Calculated properties

With r2SCAN+SOC, we obtain for neutral v_Pd (next to 12 Pd) in TaPd7 [C2/m] (Pd-rich limit, 32-atom supercell) (remark: doubtful: it includes the strain energy of another functional's geometry) a ΔEf of 1.48 eV.
Calculations on a neutral Hf vacancy in Hf2GaC [R-3m] (28-atom cell, from the pure elements) with DFT-HSE06 (remark: doubtful: it includes the strain energy of another functional's geometry) yield a ΔEf of 5.49 eV.
Calculations on a sheet of Re2SSeTe2 [P-1] (2 ML) with r2SCAN+D3(BJ) (remark: doubtful) yield an average electron effective mass of 1.53 mₑ.
Calculations on a (100) film of Fe4Pd4Ni5 (roughly 9 angstroms thick, using the ordered phase's crystallographic axes, outermost iron atoms replaced by manganese) with DFT-HSE06 yield a magnetic moment of 1.49 μ_B/atom.
With DFT-r2SCAN, we obtain for Ga_Si (9-fold site) in LaNi6Si4 [P-6m2] (1-in-12 replacement) a substitutional energy of 0.75 eV.
With DFT (LDA), we obtain for ZrCr2Al4 [I4/mmm] (remark: doubtful: the cells may differ in a second way, such as a distortion that only some of them made, so their differences needn't come from the stated change) a N(E) within ~0.4 eV of EF of 0.743 states/eV per atom.
Calculations on Nb_Mg in wurtzite MgTe (1-in-24 replacement) with DD-r2SCANH (remark: doubtful) yield a computed largest Eg near the Fermi energy of 1.939 eV. Measurements on undoped MgTe (β, wurtzite, P63mc) find a band gap of 3.49 eV (direct).
With DFT-PBEsol, we obtain for the (010) facet of HfTiN2 [Pmmn] (d_slab = 4.4 Å) a N(E) within ~0.2 eV of EF of 0.438 states/eV per atom.
With DFT-r2SCAN, we obtain for BaAlGa3O7 [P6_3] a Hill shear modulus of 76.80 GPa, an E_VRH of 197.4 GPa, a mixing enthalpy with respect to P63/m BaGa4O7 and P63/m BaAl4O7 of -5.815 meV/atom, a Poisson's ratio (Voigt–Reuss–Hill average) of 0.285, a longitudinal wave speed cL in a polycrystal of 6.879 km/s and a S-wave velocity of the polycrystalline material of 3.770 km/s.
Calculations on Cu2CdGeSSe3 [Cm] with sX-LDA yield a computed band gap of 1.15 eV.
Calculations on Nb3In [Pm-3n] with DFT-PBEsol yield a N(E) within ~0.4 eV of EF of 1.314 states/eV per atom.
With HSE12s, we obtain for Sn_Al (4-fold site) in Ba7Al4Ge9 [Fmm2] (1-in-8 replacement) a N(E) within ~0.4 eV of EF of 0.262 states/eV per atom.
With DFT-PBEsol, we obtain for Ge substituting for Pt in L12 MnPt3 [Pm-3m] (1 in 24) a substitutional energy of -0.49 eV.
Calculations on Ti8Co5Ir3 [I4/mmm] with DFT-r2SCAN yield a magnetic moment of 0.44 μ_B/atom.
With MACE-MPA-0 (machine-learned potential), we obtain for neutral v_Ta in Ta2ReS5Se [Cm] (36-site supercell, all Δμ = 0 relative to the elemental phases) (remark: doubtful: it includes the strain energy of another functional's geometry) a ΔEf of 4.97 eV.
With HSEsol, we obtain for ZrVN2 [P4/mmm] a computed band gap of 0.00 eV.
With PET-OMat-S (machine-learned potential), we obtain for VIrGa [P-62m] an enthalpy of formation of -0.45 eV/atom.
Calculations on a neutral H interstitial in InAl6P4As3 [R3m] (42-atom cell, from the pure elements) with DFT-r2SCAN yield a ΔEf of 1.99 eV.
With DFT-r2SCAN, we obtain for Al_Zn in HZnOF [Pnma] (1-in-8 replacement) (remark: doubtful) a per-atom volume change ΔV/V0 of 1.839 %.
With DFT-HSE06, we obtain for the (100) surface of HfTi2Al2 [P4/mbm] (7.4 Å film) (remark: doubtful: it includes the strain energy of another functional's geometry) a surface energy γ of 2.13 J/m2.
With DFT-PBEsol, we obtain for neutral Nb_Mo in NbWMo2Si8 [I4/mmm] (24-site supercell, all Δμ = 0 relative to the elemental phases) a ΔEf of 0.15 eV.
With DFT-PBEsol, we obtain for Ge_V in B2 VRu (1-in-16 replacement) a N(E) within ~0.4 eV of EF of 1.430 states/eV per atom, a spin polarisation near the Fermi level of 4.64 %, a net spin magnetic moment per cell of 1.627 μB and a maximum atom-resolved spin moment of 0.408 μB.
With DFT-r2SCAN, we obtain for Pt_Lu in monoclinic fergusonite LuNbO4 (1-in-4 replacement) a net spin magnetic moment per cell of 1 μB and a maximum atom-resolved spin moment of 0.559 μB.
Calculations on the (100) facet of YNiGe3 [Cmmm] (d_slab = 4.0 Å) with DFT-PBEsol (remark: doubtful) yield a N(E) within ~0.2 eV of EF of 0.572 states/eV per atom.
Calculations on the (0001) facet of corundum-type Ga2O3 (d_slab = 4.5 Å) with DFT (LDA) yield an ionization potential of 6.53 eV.
With DFT-PBEsol, we obtain for La3ScZn4 [P4/mmm] a N(E) within ~0.2 eV of EF of 0.992 states/eV per atom, a Hill shear modulus of 22.87 GPa, an E_VRH of 60.53 GPa, an elastic constant C11 of 69.79 GPa, an elastic constant C12 of 42.67 GPa and an elastic constant C13 of 55.28 GPa.
With EAM (force field), we obtain for Fe4PdPtNi10 [P2/m] a S-wave velocity of the polycrystalline material of 2.472 km/s and a Debye characteristic temperature from elastic data of 366.1 K.
With MACE-MPA-0 (machine-learned potential), we obtain for Cu_Ag in Ru6IrAg [P4/mmm] (1-in-4 replacement) a substitutional energy of -0.91 eV.
With DFT-HSE06, we obtain for As_Sn in Pt2SnSi2 [P6_3/mmc] (1-in-8 replacement) (remark: doubtful: it includes the strain energy of another functional's geometry) a substitutional energy of 0.92 eV.
Calculations on the (010) facet of GeO2 [Cc] (d_slab = 13.4 Å) with DFT-r2SCAN (remark: doubtful: the cells may differ in a second way, such as a distortion that only some of them made, so their differences needn't come from the stated change) yield an ionization potential of 7.78 eV.
Calculations on CaNi3Sb2 [C2/m] with DFT-PBEsol yield an enthalpy of formation of -0.39 eV/atom.
Calculations on a (110) film of HgZnS2 (roughly 8 angstroms thick, using the ordered phase's crystallographic axes, outermost sulfur atoms replaced by selenium) with DFT-HSE06 yield a computed Eg^dir of 2.376 eV.